Calculated properties

compound; space group; case; method; remark; vertical transition energy for radiative electron capture, initial charge state -1 [eV]; E_opt (vertical), electron photoionization to the conduction band from charge -2 [eV]; photon energy of vertical emission on hole capture at charge -2, if radiative [eV]; vertical optical ionization energy, hole to the valence band, initial charge state -1 [eV]
4H-SiC; P63mc; C on Si's site next to a vacancy of Si, on the hexagonal site of Si and the quasi-cubic site of Si, net spin 3 μB at charge -1 and 2 μB at charge -2; HSE06 hybrid DFT; "the spin is unsure; such energies were too low in their lab check"; 0.45; 1.07; 2.07; 2.69